DFT results

According to CAM-B3LYP, CdHg6SeTe2S4 (Cm) has a theoretical band gap of 2.20 eV.
At the EAM (force field) level, hexagonal FeCo7 (P-6m2) shows an average volume per atom of 11.2 Å³ per atom.
At the HSE06 level, a Cr-on-Mg substitution (CrMg) in anti-bixbyite Mg3N2 (1 in every 24 substituted) shows a lattice constant a of 9.917 Å, an average distance from the impurity site to the 4 nearest atoms of 2.163 Å and a change in average atomic volume of -0.073 %.
At the HSE06 level, tetragonal ordered MgSn0.5Si0.5P2 (I-4) shows a theoretical largest gap near E_F of 2.330 eV and a theoretical HOMO-LUMO gap of 2.330 eV.
At the HSE06 level, a sheet of Mg2CoBr6 (P-31m) (1 layer) shows an electron affinity of 4.04 eV.
According to r2SCAN, orthorhombic Hf2CuSi4 (001) (Cmcm) (5.5 Å thick film) (remark: doubtful) has a density of electronic states g(E) within roughly 0.2 eV on either side of the Fermi level of 0.549 states/eV per atom.
At the HSE06 level, Al3Ga2N3As2 (C2) shows an electron effective mass m* of 0.31 m0.
At the r2SCAN+D3(BJ) level, an Al-on-B substitution (AlB) in rhombohedral MoB3 (R-3m) (1 in every 24 substituted) shows a density of electronic states g(E) within roughly 0.4 eV on either side of the Fermi level of 0.132 states/eV per atom.
At the PBEsol level, orthorhombic K2NaP (Cmcm) shows a lattice constant a of 5.189 Å, a b-axis lattice constant of 8.983 Å, a lattice parameter c of 10.23 Å, a calculated density of 1.841 g/cm³, an average nearest-neighbor distance of 3.182 Å and an average distance between Na and its 3 nearest neighbours of 2.995 Å.
According to PET-MAD-S 1.6 (machine-learned potential), hexagonal Sc2As (10-10) (P-62m) (6.3 Å thick film) has a surface energy per unit area of 1.21 J m-2.
At the r2SCAN level, a neutral O monovacancy (VO) in tetragonal Ba2TiRuO6 (I4/mmm) (30-atom cell, μ_i = μ_i(pure element)) shows an E_f of 4.14 eV.
At the LDA level, a neutral P vacancy in Rb2AsP2 (Fmmm) (30-atom cell, from the pure elements) (remark: doubtful: it includes the strain energy of another functional's geometry) shows an E_f of 1.31 eV.